Calculated properties

Calculations on a sheet of LaI3 with HISS yield an electron affinity of 3.5 eV.